DFT results

At the r²SCAN+rVV10 level, GaN(10-10), with one NH2 on each top Ga and one H on each top N, after replacing 2.0 NH2 per nm² by Cl (0.99 nm² cell) shows a shift of the vacuum level from the unmodified surface (against the potential deep in the slab) of 0.83 eV.
According to r²SCAN+rVV10, silicon (100)-(2×1) with a single hydrogen on each dimer atom, after adsorbing 5.1 HF per square nanometre (1.18 nm² cell) (remark: a rebuilt layer, which a real surface needn't reach; this method missed its lab check on level shifts) has a shift of the vacuum level from the unmodified surface (against the potential deep in the slab) of 0.75 eV.
At the RPBE//r²SCAN+rVV10 level, H-capped Ge(110) (H:Ge = 1:1 in the top layer) carrying 0.7 adsorbed O per nm² (1.36 nm² cell) (remark: r2SCAN+rVV10 missed its lab check on level shifts) shows a shift of the vacuum level from the unmodified surface (against the potential deep in the slab) of 0.15 eV.
At the r²SCAN+rVV10 level, anatase TiO2(001) fluorinated with 4.7 terminal F nm⁻², plus 0.8 HF nm⁻² adsorbed (1.28 nm² cell) (remark: a rebuilt layer, which a real surface needn't reach) shows a shift of the vacuum level from the unmodified surface (against the potential deep in the slab) of -0.19 eV.
At the RPBE//r²SCAN+rVV10 level, β-Si3N4(10-10) with 4.5 NH2 and 4.5 NH per nm², after replacing 1.5 NH2 per nm² by Br (1.32 nm² cell) shows a shift of the vacuum level from the unmodified surface (against the potential deep in the slab) of 0.66 eV.
At the r²SCAN+rVV10 level, hexagonal La2O3(0001), originally bare, with an adsorbed HCl density of 1.7 nm⁻² (1.20 nm² cell) shows a shift of the vacuum level from the unmodified surface (against the potential deep in the slab) of 0.38 eV.